First-principles data

Calculations on gamma-Sn3N4 (under an applied pressure of 6 GPa) with GLLB-SC (remark: doubtful) yield a directionally averaged hole effective mass (harmonic mean) of 1.326 mₑ. With PBEsol, we obtain for MgZnTe2 in R3m a directionally averaged hole effective mass (harmonic mean) of 0.267 mₑ. Calculations on Cd8S7Se in #156 with PBEsol yield a directionally averaged hole effective mass (harmonic mean) of 0.362 mₑ. With PBE, we obtain for ScBiAl2O6 in #146 (uniaxial strain ∥ [0001]: +1.6%) a directionally averaged hole effective mass (harmonic mean) of 1.810 mₑ, a strain energy per atom of 1.576 meV per atom and a longitudinal stress in uniaxial tension (+) or compression (−) of 3.293 GPa. Calculations on Sc2TaNbO8 in #3 (uniaxial strain ∥ [100]: -1.2%) with LDA (remark: doubtful) yield a directionally averaged hole effective mass (harmonic mean) of 2.671 mₑ. Calculations on GeSi3O8 in C2 (-1.5% uniaxial strain along [010]) with RPBE yield a directionally averaged hole effective mass (harmonic mean) of 2.455 mₑ, a strain energy per atom of 0.734 meV per atom and a longitudinal stress in uniaxial tension (+) or compression (−) of -0.749 GPa. With AM05, we obtain for Sr2ScNbO6 in #123 a directionally averaged hole effective mass (harmonic mean) of 1.473 mₑ. With PBE, we obtain for MgPbTi2O6 in I4mm a directionally averaged hole effective mass (harmonic mean) of 0.848 mₑ. Calculations on InGa2Al3N6 in #8 (under an applied pressure of 16 GPa) with LDA (remark: doubtful) yield a directionally averaged hole effective mass (harmonic mean) of 0.797 mₑ. Calculations on MgCdSnGeO6 in #146 ((0001) biaxial strain, ε = -1.5%) with optB88-vdW yield a directionally averaged hole effective mass (harmonic mean) of 1.935 mₑ. With LDA, we obtain for CdTa2O6 in #136 a directionally averaged hole effective mass (harmonic mean) of 1.976 mₑ. Calculations on Ba3SrTa2O9 in #164 ((11-20) biaxial strain, ε = +0.8%) with PBEsol (remark: doubtful) yield a directionally averaged hole effective mass (harmonic mean) of 1.764 mₑ. Calculations on Li8Se3O in #221 with revPBE (remark: doubtful) yield a directionally averaged hole effective mass (harmonic mean) of 0.902 mₑ. With PBEsol, we obtain for Pb2OF2 in #65 a directionally averaged hole effective mass (harmonic mean) of 0.730 mₑ. Calculations on monoclinic ZrO2 with SCAN (remark: doubtful) yield a directionally averaged hole effective mass (harmonic mean) of 2.633 mₑ. Calculations on Y2In2AlN5 in #44 (under an applied pressure of 9 GPa) with PBE (remark: doubtful) yield a directionally averaged hole effective mass (harmonic mean) of 0.560 mₑ.